First-principles data

tetragonal FePd6Te [P4/mmm]
functional: r2SCAN
magnetic moment on the iron atom: 3.61 μ_B

orthorhombic CrGeOS [Amm2]
functional: r²SCAN+rVV10
distance between the nearest germanium and oxygen atoms: 1.83 Å
distance between the nearest chromium and oxygen atoms: 1.96 Å
distance between the nearest chromium and sulfur atoms: 2.39 Å

tetragonal Ni5GaB [P4/mmm]
functional: r2SCAN
optical reflectivity R at 450 nm: 60 %
optical reflectivity R at 550 nm: 63 %
optical reflectivity R at 633 nm: 64 %
optical reflectivity R at 650 nm: 64 %

tetragonal Y2CoNiC [P4/mmm]
functional: r2SCAN
absorptive part of the interband relative permittivity at 3 eV: 10
absorptive part of the interband relative permittivity at 5 eV: 5.9